* Ti2PtNiSi4 in Pm, no. 6, +0.5% biaxial strain in the (001) plane: PET-OMat-S (machine-learned potential) E_strain 0.406 meV atom⁻¹, average in-plane normal stress (+ tensile, − compressive) 0.901 GPa
* InGa6Sb7 in R3m, no. 160, +1% uniaxial strain along [11-20]: r²SCAN E_strain 0.711 meV atom⁻¹, uniaxial stress (+ tensile, − compressive) 0.786 GPa
* TiTaO4 in Pmn2_1, no. 31, +2% biaxial strain in the (100) plane, other dimensions held: PET-OMat-S (machine-learned potential) E_strain 11.45 meV atom⁻¹, average in-plane normal stress (+ tensile, − compressive) 7.190 GPa
* Hg3ZnSe2TeS in Pm, no. 6, +1% biaxial strain in the (001) plane: AM05 E_strain 1.405 meV atom⁻¹, average in-plane normal stress (+ tensile, − compressive) 0.782 GPa
* Cd4Se3Te in Cm, +2.25% shear strain between [010] and [100]: PET-OMAD-S (machine-learned potential) E_strain 0.475 meV atom⁻¹, shear stress τ 0.226 GPa
* IrNiGe2 in Pmn21, +3% biaxial strain in the (001) plane, other dimensions held: GGA-PBE E_strain 28.55 meV atom⁻¹, average in-plane normal stress (+ tensile, − compressive) 9.422 GPa
* Nb3V2N5 in I4/mmm, no. 139, -1.5% biaxial strain in the (001) plane: PET-OMat-S (machine-learned potential) E_strain 9.824 meV atom⁻¹, average in-plane normal stress (+ tensile, − compressive) -10.59 GPa
* ZrNiSi2 in Pmn2_1, no. 31, +0.75% biaxial strain in the (100) plane: SevenNet-0 (machine-learned potential) E_strain 0.673 meV atom⁻¹, average in-plane normal stress (+ tensile, − compressive) 0.929 GPa
* YReRu2Si2 in Cmmm, no. 65, -1% uniaxial strain along [100]: GGA-PBE E_strain 1.416 meV atom⁻¹, uniaxial stress (+ tensile, − compressive) -2.509 GPa
* molybdenum mononitride in P6_3/mmc, no. 194, +1.8% shear strain between [1-100] and [0001]: PET-MAD-S 1.6 (machine-learned potential) E_strain 1.719 meV atom⁻¹, shear stress τ 3.064 GPa
* Sb8Se3Te in P3m1, no. 156, -3.6% biaxial strain in the (0001) plane, other dimensions held: GGA-PBE E_strain 25.15 meV atom⁻¹, average in-plane normal stress (+ tensile, − compressive) -4.101 GPa
* CdZn3O4 in P3m1, no. 156, +0.75% biaxial strain in the (0001) plane: GGA-PBE E_strain 0.712 meV atom⁻¹, average in-plane normal stress (+ tensile, − compressive) 1.250 GPa
* strontium stannate in P4/mbm, no. 127, -1.5% biaxial strain in the (001) plane: MACE-MPA-0+D3(BJ) (machine-learned potential) E_strain 5.248 meV atom⁻¹, average in-plane normal stress (+ tensile, − compressive) -4.300 GPa
* SiO2 in P6222, -1% biaxial strain in the (11-20) plane: PET-MAD-S 1.6 (machine-learned potential) E_strain 1.727 meV atom⁻¹, average in-plane normal stress (+ tensile, − compressive) -2.032 GPa
* SnMoS4 in P-6m2, +1.5% biaxial strain in the (0001) plane, other dimensions held: PET-MAD-S 1.6+D3(BJ) (machine-learned potential) E_strain 7.018 meV atom⁻¹, average in-plane normal stress (+ tensile, − compressive) 3.630 GPa
* Hf3ZrTiN5 in Imm2, no. 44, +1.5% biaxial strain in the (001) plane: SevenNet-l3i5 (machine-learned potential) E_strain 7.212 meV atom⁻¹, average in-plane normal stress (+ tensile, − compressive) 6.652 GPa
* HfMoN2 in Pnnm, no. 58, +1% uniaxial strain along [010]: PET-OMAD-S (machine-learned potential) E_strain 1.836 meV atom⁻¹, uniaxial stress (+ tensile, − compressive) 5.488 GPa
* SnGe7 in Cm, no. 8, -1% biaxial strain in the (001) plane: CHGNet 0.3.0 (machine-learned potential) E_strain 0.347 meV atom⁻¹, average in-plane normal stress (+ tensile, − compressive) -0.213 GPa
* Sc2AgCuCl8 in P-4, no. 81, +4.5% biaxial strain in the (110) plane: SevenNet-l3i5 (machine-learned potential) E_strain 2.910 meV atom⁻¹, average in-plane normal stress (+ tensile, − compressive) 0.355 GPa
* Na2HCl in R-3m, no. 166, +3% biaxial strain in the (0001) plane, other dimensions held: DFT-LDA E_strain 5.932 meV atom⁻¹, average in-plane normal stress (+ tensile, − compressive) 1.722 GPa
* thallium chloride in Fm-3m, no. 225, +1.5% shear strain between [110] and [001]: revPBE E_strain 0.126 meV atom⁻¹, shear stress τ 0.072 GPa
* Mo2SSe3 in P2/m, no. 10, +3% shear strain between [010] and [001]: PBE+D3(BJ) E_strain 1.190 meV atom⁻¹, shear stress τ 0.648 GPa
* WMoSe4, nanosheet, -2.4% biaxial strain in its plane: Stillinger-Weber (force field) E_strain 17.37 meV atom⁻¹, avg. in-plane σ2D (tension > 0) -3.860 N/m
* HfSiC2 in Cm, no. 8, -1% biaxial strain in the (001) plane: PET-MAD-S 1.6 (machine-learned potential) E_strain 3.314 meV atom⁻¹, average in-plane normal stress (+ tensile, − compressive) -4.546 GPa
* Ge3Si5 in Cm, no. 8, +1.5% biaxial strain in the (100) plane: GFN1-xTB (tight binding) E_strain 4.778 meV atom⁻¹, average in-plane normal stress (+ tensile, − compressive) 2.095 GPa
* Cd2SSe in P-4m2, no. 115, -3% biaxial strain in the (001) plane: r²SCAN E_strain 7.389 meV atom⁻¹, average in-plane normal stress (+ tensile, − compressive) -1.479 GPa
* WMo in Cmme, no. 67, -1.6% biaxial strain in the (001) plane: SevenNet-0 (machine-learned potential) E_strain 6.099 meV atom⁻¹, average in-plane normal stress (+ tensile, − compressive) -4.286 GPa
* HfO2 in P42/nmc, -1.5% biaxial strain in the (001) plane, other dimensions held: PET-MAD-S 1.6+D3(BJ) (machine-learned potential) E_strain 10.22 meV atom⁻¹, average in-plane normal stress (+ tensile, − compressive) -10.23 GPa
* NbN in I41md, -1% biaxial strain in the (100) plane: PET-OMat-S (machine-learned potential) E_strain 4.868 meV atom⁻¹, average in-plane normal stress (+ tensile, − compressive) -7.077 GPa
* delafossite ScCuO2 in R-3m, -1.2% uniaxial strain along [0001]: rigid-ion Morse (force field) E_strain 2.766 meV atom⁻¹, uniaxial stress (+ tensile, − compressive) -5.829 GPa
* vanadium nitride in P6_3/mmc, no. 194, +1% biaxial strain in the (0001) plane: PET-OMat-S (machine-learned potential) E_strain 3.373 meV atom⁻¹, average in-plane normal stress (+ tensile, − compressive) 6.105 GPa
* InSbNi2O6 in R3, no. 146, -1% biaxial strain in the (0001) plane: PET-OMat-S+D3(BJ) (machine-learned potential) E_strain 2.067 meV atom⁻¹, average in-plane normal stress (+ tensile, − compressive) -3.080 GPa